formula; symmetry; method; electrons per atom (filled shells, Au 5d); band centre from the valence band top (filled shells, Au 5d) [eV]; electrons per atom (filled shells, Sb 5s); band centre from the valence band top (filled shells, Sb 5s) [eV]; electrons per atom (filled shells, Sb 5p); electrons per atom (filled shells, S 3p)
AuSbS₂; #166; r2SCAN+rVV10; 9.5; -3.36; 2.0; -8.31; 2.2; 4.7